DFT results

| compound | symmetry | case | theory | remark | result |
|---|---|---|---|---|---|
| CaAu₂In | Fm3̄m | - | r2SCAN-L | - | density of electronic states g(E) within roughly 0.2 eV on either side of the Fermi level 0.384 states/eV per atom; average Fermi velocity 9.353 10⁵ m/s |
| AgMnO₂ | C2/m | - | DFT-PBEsol | not the ground state | density of electronic states g(E) within roughly 0.2 eV on either side of the Fermi level 0.185 states/eV per atom; average Fermi velocity 2.180 10⁵ m/s; spin polarization around the Fermi energy 18.97 %; maximum spin magnetic moment on a single atom 3.309 Bohr magnetons |
| NiCo₂SiGe | P6̄m2 | external pressure of 3 GPa | revTPSS | - | density of electronic states g(E) within roughly 0.2 eV on either side of the Fermi level 0.860 states/eV per atom |
| Hf₂Ge | I4/mcm | +0.5% [110] uniaxial strain | DFT-PBEsol | - | density of electronic states g(E) within roughly 0.2 eV on either side of the Fermi level 0.385 states/eV per atom; E_strained − E_unstrained 0.327 meV per atom; tension-positive uniaxial stress 1.081 GPa |
| YRh₂NiB | P4/mmm | -2% [100] uniaxial strain | DFT-HSE06 | - | density of electronic states g(E) within roughly 0.2 eV on either side of the Fermi level 0.057 states/eV per atom; E_strained − E_unstrained 5.122 meV per atom; tension-positive uniaxial stress -6.167 GPa |
| TiPtS₂Te₂ | P3m1 | - | DFT-HSE06 | - | density of electronic states g(E) within roughly 0.2 eV on either side of the Fermi level 0.229 states/eV per atom; spin polarization around the Fermi energy 54.60 %; maximum spin magnetic moment on a single atom 0.259 Bohr magnetons |
| YZrPd₂ | Amm2 | - | DFT-r2SCAN | - | density of electronic states g(E) within roughly 0.2 eV on either side of the Fermi level 0.663 states/eV per atom; average Fermi velocity 3.714 10⁵ m/s; direction-averaged ωp 3.834 eV; bulk resistivity × MFP, directional mean 14.64 10⁻¹⁶ Ω m² |
| HfRuNiAl | F4̄3m | - | optB86b-vdW | - | density of electronic states g(E) within roughly 0.2 eV on either side of the Fermi level 0.643 states/eV per atom; average Fermi velocity 4.097 10⁵ m/s |
| Hf₃RuCN₃ | Pm3̄m | lattice fixed to that of Hf₃ZrCN₃ | DFT-r2SCAN | - | density of electronic states g(E) within roughly 0.2 eV on either side of the Fermi level 0.242 states/eV per atom; maximum spin magnetic moment on a single atom 0.000 Bohr magnetons |
| Zr₄CN | Cmmm | biaxially strained by +2% in the (010) plane, cell otherwise fixed | TPSS | - | density of electronic states g(E) within roughly 0.2 eV on either side of the Fermi level 0.616 states/eV per atom; E_strained − E_unstrained 16.05 meV per atom; direction-averaged in-plane stress σip (positive for tension) 7.606 GPa |
| Ti6HfAl | P-6m2 | - | WC | - | density of electronic states g(E) within roughly 0.2 eV on either side of the Fermi level 0.932 states/eV per atom |
| Sc₂SnAs | R3̄m | - | mBEEF | - | density of electronic states g(E) within roughly 0.2 eV on either side of the Fermi level 0.328 states/eV per atom; average Fermi velocity 5.715 10⁵ m/s |